formula, symmetry, method, remark, net magnetization [μ_B/atom]
zirconium indium antimonide (Zr5InSb2), "I4/mcm, tetragonal", r²SCAN+rVV10, -, 0.00
PdPtAl4, P4/mmm, DFT (r2SCAN), -, 0.00
intermetallic Li3In, "Fm-3m, cubic", DFT (r2SCAN), -, 0.00
BaHfSeS2, "Pnma, orthorhombic", DFT (r2SCAN), -, 0.00
LiRh6BeP3, P-6m2, DFT (r2SCAN), -, 0.00
cesium thulium sulfide (CsTmS2), "P63/mmc, hexagonal", r²SCAN+rVV10, 4f moments left out, 0.00
BiTeI, "Pnma, orthorhombic", r²SCAN+rVV10, -, 0.00
TlPt2S3, R-3m, r²SCAN+rVV10, -, 0.00
potassium platinum arsenide (KPtAs), "P213, cubic", r²SCAN+rVV10, -, 0.00
IrSbTe, "P213, cubic", optB86b-vdW, -, 0.00
rock-salt TiC, "Fm-3m, cubic", DFT (r2SCAN), -, 0.00
Sn2SBr2, "P-3m1, trigonal", r²SCAN+rVV10, -, 0.00
CsTlC4O4, "Cm, monoclinic", DFT (r2SCAN), -, 0.00
sodium calcium antimonide (NaCaSb), "P-62m, hexagonal", r²SCAN+rVV10, -, 0.00
LiSbS2, R-3m, DFT (r2SCAN), -, 0.00
BiAl(BO3)2, "R-3c, rhombohedral", DFT (r2SCAN), -, 0.00
KBaGeP2, "Fmmm, orthorhombic", DFT (r2SCAN), -, 0.00
scandium selenide (Sc2Se3), "P3m1, trigonal", DFT (r2SCAN), -, 0.00
HfZrAu2Ga2, P-6m2, DFT (r2SCAN), -, 0.00
strontium gallium tin hydride (Sr2Ga3SnH3), "P3m1, trigonal", r²SCAN+rVV10, -, 0.00
CuIn4, Im-3m, DFT (r2SCAN), -, 0.00
Na3VO4, Pmn21, r²SCAN+rVV10, -, 0.00
barium platinum silicide (Ba4Pt3Si), "Amm2, orthorhombic", DFT (r2SCAN), -, 0.00
antiperovskite Sr3PbN, -, DFT (r2SCAN), -, 0.09